DFT results

compound, method, remark, transition-state energy relative to the adsorbed reactant [eV]
dissociation step *RuH(PF2)(PF3) → *RuH(PF3) + *PF2 on the (0001) facet of Ru, optB88-vdW//rev-vdW-DF2, "the same calculation in rev-vdW-DF2 missed its lab check; the barrier may be too low, as DFT didn't follow the whole path; an earlier saddle may be higher", 0.72
the reaction PO* → O* + P* on Mo(110), RPBE//rev-vdW-DF2, -, 0.13